Simulation summary

PdBiAs (palladium bismuth arsenide) in P213, (001) slab, 12.7 Å thin film; r²SCAN+SOC; work function 4.47 eV